With rev-vdW-DF2, we obtain for atomic O adsorbed on Ir(211) precovered with 3.7 O per nm² (1.09 nm² cell) a d(O_ads–Ir_surf), shortest of 2.03 angstrom.